Calculated properties

| formula | case | functional | remark | a_iso(²⁷Al) [MHz] | ²⁷Al dipolar hyperfine coupling b (A∥ = a_iso + 2b) [MHz] |
|---|---|---|---|---|---|
| alpha-Al2O3 | Cl-Mg pair (Cl_O–Mg_Al), charge +1, spin 1/2, about C1 symmetry, nucleus: Al with 5 O at 1.77 to 2.02 Å and 1 Cl at 2.26 Å, 2.02 Å from the atom with the most spin | HSE | this charge is never the stable one; the isotropic part lacks core polarization | -9.88 | 0.80 |
| AlN | Pt dopant on an Al site, charge -1, spin 1, about Cs symmetry, nucleus: Al with 4 N at 1.85 to 1.91 Å, 3.03 Å from the atom with the most spin | DD-PBE0 on HSE06 geometries | the isotropic part lacks core polarization | -3.89 | 0.53 |